r2SCAN on r2SCAN+rVV10 geometries run on hafnium-doped 2H-MoTe2 (P63/mmc) at a doping level of 5.4×10²⁰ atoms/cm³ (4.17% Mo-site substitution), layered bulk, q = 0 dopants in a periodic supercell, cell fixed at the host r2SCAN+rVV10 lattice, dopant site mm2, spin-orbit coupling not included (remark: not checked against measurements; another form is close in energy, and other methods may prefer it; its carriers are neither clearly free nor bound) finished: total moment μ_tot per dopant = 1.98 μ_B, site-projected magnetic moment of Hf = 0.09 μ_B, mag. moment on the atoms bonded to Hf = -0.04 μ_B
LAK on r2SCAN+rVV10 geometries run on antimony-doped 2H-MoTe2 (P63/mmc) at a doping level of 2.6×10²⁰ atoms/cm³ (1% Te-site substitution), bulk layered host at its undoped r2SCAN+rVV10 lattice constants, regularly spaced neutral dopants, without spin-orbit effects (remark: not checked against measurements) finished: total moment μ_tot per dopant = 0.12 μ_B, site-projected magnetic moment of Sb = 0.01 μ_B, mag. moment on the atoms bonded to Sb = 0.06 μ_B
r2SCAN meta-GGA run on cubic ZnS (F-43m) with Ga on 1.56% of the Zn sites (4.0×10²⁰ cm⁻³), periodic array of neutral dopants, at the undoped r2SCAN lattice, no spin-orbit coupling (remark: not checked against measurements) finished: total moment μ_tot per dopant = 0.93 μ_B, site-projected magnetic moment of Ga = 0.28 μ_B, mag. moment on the atoms bonded to Ga = 0.35 μ_B
TASK on r2SCAN geometries run on substitutionally Ti-doped Zn2SnO4 (P4122) (12.5% of Zn sites, 3.1×10²¹ cm⁻³), periodic supercell, dopant charge state q = 0, site next to 6 O, undoped r2SCAN cell parameters, SOC not included (remark: not checked against measurements; dopant states pin the Fermi level, so the carrier count is an estimate) finished: total moment μ_tot per dopant = 1.28 μ_B, site-projected magnetic moment of Ti = 1.12 μ_B, mag. moment on the atoms bonded to Ti = -0.11 μ_B